Calculated properties

At the PET-MAD-S 1.6+D3(BJ) (machine-learned potential) level, GaNbF8 in Cmmm, orthorhombic shows a formation energy per atom of -3.07 eV per atom.
According to AM05, Sn3SiO8 in I-42m (on the lattice of Zr3SiO8) (remark: doubtful) has a harmonic average of the effective mass of holes over crystal directions of 2.409 m_e.
According to SevenNet-0 (machine-learned potential), Ga4GeSe3 in P2/c, monoclinic has a lowest q = 0 optical phonon frequency ν_opt (minus sign if imaginary) of -58.26 cm⁻¹.
At the r2SCAN meta-GGA level, YbCuIn2 in Cmcm, orthorhombic shows a ρ_calc of 8.985 g/cm3, an average nearest-neighbour interatomic distance of 2.775 Å, a unit cell dimension a of 4.367 Å, a cell length b of 10.64 Å, a unit-cell parameter c of 7.417 Å and an avg. NN distance at the Cu site (9 neighbors) of 2.862 Å.
According to GGA-PBEsol, TiMnIrRu in P4/nmm, tetragonal has an average DOS within approximately ±0.4 eV of the Fermi level of 0.687 states/eV per atom, a spin polarization P close to the Fermi level of 67.91 %, a largest local spin magnetic moment μ_spin of 3.392 μ_B and an energy relative to the ordered F-43m structure of 12.75 meV/atom.
At the r2SCAN meta-GGA level, Ba2AgAuIn in Imm2 (+2.4% uniaxial strain along [010], other dimensions held) shows an average DOS within approximately ±0.2 eV of the Fermi level of 0.659 states/eV per atom, an E_strain of 2.554 meV/atom and a stress along the uniaxial loading direction (positive for tension) of 1.221 GPa.
According to GGA-PBEsol, RbMgCuTe2 in I-4m2, tetragonal (uniaxially strained by +1% along [110]) has an E_strain of 0.218 meV/atom and a stress along the uniaxial loading direction (positive for tension) of 0.253 GPa.
According to HSE06 hybrid DFT, monoclinic cobalt monogermanide (remark: doubtful: it includes the strain energy of another functional's geometry) has a formation energy per atom of 0.07 eV per atom.
According to PET-MAD-S 1.6 (machine-learned potential), In4NPSb2 in P3m1, trigonal (remark: without LO-TO splitting) has an ω_max(Γ) of 520 cm⁻¹.
At the SCAN level, a freestanding sheet of WReSe4 shows a work function Φ of 4.40 eV.
At the SCAN0 level, Mg4Ge3Se5Te2 in R3m, rhombohedral (biaxial ε∥ = -3%, (0001) plane) shows a calculated smallest direct gap of 2.247 eV.
According to r2SCAN meta-GGA, Zr2Co2Ni in Immm (+1.6% biaxial strain in the (001) plane) has a strain along the (001) plane normal of -1.855 %.
At the r2SCAN meta-GGA level, FeVAs2O8F2 in P-1 shows a volume per atom of 12.4 A^3/atom.
At the Stillinger-Weber (force field) level, Hg2Zn2S3Te in R3m, rhombohedral (biaxial ε∥ = +0.5%, (11-20) plane) shows a volume per atom of 24.1 A^3/atom.
According to r2SCAN meta-GGA, BeCd2Te2Se in Cm (on the lattice of BeZn2Te2Se) has a calculated smallest direct gap of 1.454 eV.
According to r2SCAN meta-GGA, Pt2GeSn in Pmmn, orthorhombic has an average DOS within approximately ±0.4 eV of the Fermi level of 0.373 states/eV per atom.